{"compound": "amorphous phase of Ta3N5", "system": "one H2O molecule, site of lowest insertion energy in one supercell, nearest atom of the unperturbed glass 2.05 Å from its center, tightest contact H–N 1.62 Å", "method": "PBE0-D3(BJ) on r2SCAN+rVV10 geometries", "remark": "not checked against measurements; a learned potential made the glass; bonds of the glass change; for the intact gas, which may also react with the glass", "solution energy (from the free gas, negative if bound) [eV]": -0.66}
{"compound": "aqueous cleavage of the Si-N bond of Si(NH2)2(OH)-NHSiH3 (a cluster model of silicon nitride) by water (helped by NH4⁺)", "system": "associative attack at 1 molar etchant, with 3 more water molecules included explicitly", "method": "ωB97M-V/SMD//B3LYP-D4", "remark": "this method missed its lab check", "Gibbs energy of the fourth transition state relative to the separated reactants (Si-N breaks, 25 °C) [kJ/mol]": 11.8, "Gibbs energy of the product complex relative to the separated reactants (25 °C) [kJ/mol]": -56.2}
{"compound": "coincidence interface of tetragonal MoSi2(110) with Ta-terminated WC-type TaN(0001)", "system": "coincidence-site match of 4:9 surface cells, θ = 0.1°, TaN strain 2.8%, 2.5%", "method": "DFT-PBEsol", "remark": "not checked against measurements; an idealized interface", "work of cleaving inside the MoSi2, leaving its interfacial layer attached [J/m²]": 4.15}
{"compound": "Si-I", "system": "Ag at a substitutional site, 0 charge state, S = 1/2, symmetry close to Cs", "method": "r2SCAN on HSE06 geometries", "remark": "not the lowest state that a search found; not HSE06's ground state; may be spin-contaminated; sensitive to the k-mesh", "net spin on all the Ag atoms [electrons]": 0.15, "net spin on all the Si atoms [electrons]": 0.85}
{"compound": "regular In-O bond near the interface of amorphous Al2O3 on bixbyite In2O3(001)", "system": "0.6 Å into the bixbyite In2O3 from interface 2, total charge 0, reaction: In-O + H2 → In-H + H-O", "method": "RPBE + transition-state theory with a kT/h prefactor", "remark": "one path at one site in one model; not checked against measurements", "log10 of the zero-point-corrected forward rate per second (at 125 °C)": -4.7, "log10 of the zero-point-corrected forward rate per second (at 400 °C)": 2.8}
{"compound": "4H-SiC", "system": "As-on-Si substitution neighboring H at an interstitial site, lowest-energy configuration for each charge state", "method": "DFT-HSE06", "remark": "the pair may not be bound; its two charges lie on unlike sites or axes; not checked against measurements", "transition level above valence band (+2/0) [eV]": 1.37, "pressure coefficient of the transition level's height above the valence band (+2/0) [meV/GPa]": 1, "pressure coefficient of the transition level's depth below the conduction band (+2/0) [meV/GPa]": 1}
{"compound": "SiO2(101) surface (α-cristobalite) bearing 4.9 OH/nm² as single silanols", "system": "reaction O-Hf(NEtMe)3* + iPrOH → O-Hf(NEtMe)2(OiPr)* + HNEtMe (co-reactant's ligand exchange; following O-H* + Hf(NEtMe)4 → O-Hf(NEtMe)3* + HNEtMe; the grafted Hf is bonded to one O and one OH of the surface), A = 1.63 nm² per surface cell", "method": "r2SCAN+rVV10", "remark": "this method missed its lab check on barriers; the saddle covers only part of the step", "activation barrier (from the adsorbed state) [eV]": 0.30, "transition-state energy (relative to the separated reactants) [eV]": -0.73, "reverse barrier (from the adsorbed products) [eV]": 0.41, "overall barrier (largest rise from any state to a later one, desorption included) [eV]": 0.67}
{"compound": "4H-SiC (space group P6₃mc) in which Bi replaces 2.08% of the Si atoms (1.0×10²¹ cm⁻³)", "system": "ordered array of neutral impurities on quasi-cubic (k) sites, 4 nearest-neighbor C, pure host's r2SCAN lattice, local symmetry 3m, spin-orbit coupling neglected", "method": "DFT-r2SCAN", "remark": "not checked against measurements; another form is close in energy, and other methods may prefer it; its carriers are neither clearly free nor bound", "mean energy of the minority-spin Bi s level in the conduction band (above the valence band edge) [eV]": 2.66, "bottom of the minority-spin Bi s level in the conduction band (above the valence band edge) [eV]": 2.29, "top of the minority-spin Bi s level in the conduction band (above the valence band edge) [eV]": 2.87, "filling of the minority-spin Bi s level in the conduction band [%]": 37, "share on Bi of the minority-spin Bi s level in the conduction band [%]": 29}
{"compound": "amorphous oxide with a metal composition of In:Ga:Zn = 3:1:1", "system": "O atom (bonded to 4 In and 1 Ga; to 3 In and 1 Ga without the defect; 3.42 Å from the defect) at interstitial H (charge -1; as H on metal; nearest metals Zn at 1.6 Å, Zn at 1.7 Å, In at 2.6 Å, In at 2.7 Å and In at 3.5 Å)", "method": "DFT-r2SCAN", "remark": "not checked against measurements; a learned potential made the glass; usually not the lowest form at this charge; includes a lasting rearrangement of the glass; without the cell's charged background, about 0.2 eV higher per unit of positive charge; with the core hole its sign may differ", "initial-state O 1s binding-energy shift (relative to its element's mean in the defect-free film) [eV]": -0.23, "initial-state O 1s binding-energy shift (relative to the same atom without the defect) [eV]": -0.09}
{"compound": "LaNi2Si2", "space_group": "I4/mmm, No. 139", "system": "at the r2SCAN equilibrium geometry", "method": "PBEsol + Boltzmann transport with a constant mean free path", "remark": "the same calculation in r2SCAN missed its lab check", "ordinary weak-field Hall coefficient at 295 K (negative if electron-like) (field along a) [×10⁻¹⁰ m³/C]": 1.58, "ordinary weak-field Hall coefficient at 295 K (negative if electron-like) (field along c) [×10⁻¹⁰ m³/C]": -1.28, "ordinary weak-field Hall coefficient at 295 K (negative if electron-like) (averaged over directions) [×10⁻¹⁰ m³/C]": 0.626}
{"compound": "an O vacancy with added 2 H near the interface of amorphous SiO2 on amorphous InGaZnO4", "system": "1.3 Å into the amorphous InGaZnO4 from interface 1", "method": "DFT-HSE06", "remark": "one site in one model; a lower structure may be missing; not checked against measurements", "binding energy (positive if bound) relative to 2 separate atoms of interstitial H 6.0 Å into the amorphous InGaZnO4 (Fermi level at the CBM of amorphous InGaZnO4) [eV]": -0.25}
{"compound": "Si2N2O", "space_group": "Cmc2_1, No. 36", "system": "P-on-Si substitution, in the q = +1 charge state", "method": "DFT-r2SCAN", "remark": "such values missed their lab check", "initial-state O 1s binding-energy shift from the perfect crystal (one atom 1.6 Å from the defect's centre) [eV]": 1.84, "initial-state N 1s binding-energy shift from the perfect crystal (mean over 3 atoms 1.6 Å from the defect's centre) [eV]": 1.72, "initial-state N 1s binding-energy shift from the perfect crystal (mean over 2 atoms 3.2 Å from the defect's centre) [eV]": 0.70, "initial-state O 1s binding-energy shift from the perfect crystal (one atom 3.3 Å from the defect's centre) [eV]": 0.70, "initial-state N 1s binding-energy shift from the perfect crystal (one atom 3.4 Å from the defect's centre) [eV]": 0.70}
{"compound": "gaseous InBr3(PH3)", "method": "PBE0-D3(BJ)", "In-Br distance (centre to ligand) [Å]": 2.470, "In-P distance (centre to ligand) [Å]": 2.710, "intrinsic atomic orbital charge on the central In [e]": 0.68, "Bader charge on the central In [e]": 1.41}
{"compound": "Ag", "space_group": "Fm-3m", "system": "Pd on Ag's site at the intrinsic stacking fault on (111)", "method": "r2SCAN (VASP)", "Bader charge of Pd (on the site nearest the fault plane) [e]": -0.2, "shortest Pd-Ag distance (on the site nearest the fault plane) [Å]": 2.884, "displacement of Pd off its site (on the site nearest the fault plane) [Å]": 0.00, "Bader charge of Pd (far from the fault) [e]": -0.2, "shortest Pd-Ag distance (far from the fault) [Å]": 2.882, "displacement of Pd off its site (far from the fault) [Å]": 0.00}
{"compound": "amorphous Ga-Zn mixed oxide with a molar Ga-to-Zn ratio of 1:1", "system": "O atom (bonded to 2 Ga and 2 Zn; 3.48 Å from the defect) at interstitial H (charge -1; as a hydroxyl; nearest metals Ga at 2.4 Å, Ga at 2.5 Å, Zn at 2.5 Å, Ga at 2.7 Å and Ga at 2.9 Å)", "method": "LAK on r2SCAN geometries", "remark": "such values missed their lab check; a learned potential made the glass; metals trap two of the electrons, and in HSE06 such forms are almost never as stable as charge +1; includes a lasting rearrangement of the glass", "quadrupole coupling C_Q of ¹⁷O [MHz]": -4.02}
{"compound": "gas-phase protolysis MoO2Cl2 + CH3CH(CH3)OH → MoO2(CH3CH(CH3)O)Cl + HCl", "method": "ωB97X-D3(BJ)", "Mo-O distance (new bond in the first product) [Å]": 1.84, "Mo-O Mayer bond order (new bond in the first product)": 0.97, "Hirshfeld charge on the Mo in the first product [e]": 0.93, "H-Cl distance (new bond in the second product) [Å]": 1.28, "H-Cl Mayer bond order (new bond in the second product)": 0.99}
{"compound": "CH2CCHC* + O* → CHCCHC* + OH* step on the (111) surface of Rh", "method": "harmonic transition-state theory on RPBE//rev-vdW-DF2", "log10 of the forward rate constant in s⁻¹ (200 °C, per site at unit coverages)": -2.1, "log10 of the forward rate constant in s⁻¹ (300 °C, per site at unit coverages)": 0.6, "log10 of the forward rate constant in s⁻¹ (400 °C, per site at unit coverages)": 2.5, "log10 of the backward rate constant in s⁻¹ (300 °C, per site at unit coverages)": 3.3}
{"compound": "the reaction CCF3* → CCF2* + F* on Ir(111)", "method": "r2SCAN+rVV10//rev-vdW-DF2", "remark": "the same calculation in rev-vdW-DF2 missed its lab check", "activation barrier from the adsorbed reactant [eV]": 1.17}
{"compound": "a-Si3N4 surface bearing 4.3 NH2 groups and 4.3 NH groups per nm²", "system": "reaction imidazole → N2C3H3* + H* (by N-H scission, opening one of the surface's Si-N bonds), 1.16 nm² surface unit cell, gas-phase pressure of 10 Pa", "method": "transition-state theory on optB88-vdW//r2SCAN+rVV10", "remark": "r2SCAN+rVV10 missed its lab check on sticking probabilities; its edge-sharing tetrahedra may be unusually reactive; one patch of a glass that a learned potential made; the slab has a lower form", "Arrhenius activation energy of the reaction from the adsorbed state (250 °C) [eV]": 0.95, "log10 of the rate constant of the reaction from the adsorbed state in s⁻¹ (250 °C)": 3.3, "log10 of the reverse rate constant in s⁻¹ (250 °C)": 5.4, "log10 of the forward rate per site in s⁻¹, ignoring the reverse reaction (250 °C)": -0.9}
{"compound": "bare alpha-Al2O3 (0001)", "system": "surface Al atom (bonded to 3 O, and to I of the adsorbate; 0.4 Å above the adsorbate-free surface's top heavy atom; one of 3 alike) beside reacted TiI4 (split into I3Ti (on Al and O) and I (on Al)), areal coverage of 0.73 per square nanometer", "method": "r2SCAN+rVV10", "remark": "other products may be lower", "shortest bond length Al-O [Å]": 1.68, "longest bond length Al-O [Å]": 1.83, "bond length Al-I (to the adsorbate) [Å]": 2.60}
{"compound": "H-covered Ru(0001) (θ = 1 ML, fcc sites)", "system": "surface Ru atom (bonded to 2 H and 9 Ru; level with the adsorbate-free surface's top heavy atom) beside reacted Sn(NMe2)4 (split into C6H18N3Sn (on Ru) and C2H7N (with H from the slab, with no bond to the surface)), areal coverage of 0.99 per square nanometer", "method": "r2SCAN+rVV10", "remark": "other products may be lower", "shortest bond length Ru-H [Å]": 1.85, "longest bond length Ru-H [Å]": 1.86, "shortest bond length Ru-Ru [Å]": 2.59, "longest bond length Ru-Ru [Å]": 2.73}
{"compound": "gas-phase dissociative ionization e⁻ + BBr3(thf) → BBr2(thf) + Br⁺ + 2 e⁻", "system": "thf: tetrahydrofuran", "method": "B2GP-PLYP-D3(BJ)//ωB97X-D3(BJ)", "remark": "not checked against measurements", "thermochemical threshold energy at 0 K [eV]": 15.79}
{"compound": "SiI adsorbate on Mo3Si(110), Si-terminated", "method": "RPBE//rev-vdW-DF2", "remark": "the same calculation in rev-vdW-DF2 missed its lab check", "formation energy (against SiH4(g), HI(g) and H2(g)) [eV]": -1.17}
{"compound": "Mg3Pd", "space_group": "P6_3cm, No. 185", "system": "at the r2SCAN equilibrium geometry", "method": "r2SCAN + Boltzmann transport with a constant relaxation time", "remark": "this method missed its lab check on Hall coefficients for a constant mean free path", "ordinary weak-field Hall coefficient at 295 K (negative if electron-like) (field along a) [×10⁻¹⁰ m³/C]": 2.31, "ordinary weak-field Hall coefficient at 295 K (negative if electron-like) (field along c) [×10⁻¹⁰ m³/C]": -0.403, "ordinary weak-field Hall coefficient at 295 K (negative if electron-like) (averaged over directions) [×10⁻¹⁰ m³/C]": 1.41}